{"compound": "step in which adsorbed CH₂C(CH)CH₂ and adsorbed O react to give adsorbed CH₂C(C)CH₂ and adsorbed OH on Ru(0001)", "method": "optB88-vdW//rev-vdW-DF2", "remark": "not checked against measurements", "reaction energy (each species adsorbed separately) [eV]": 0.41}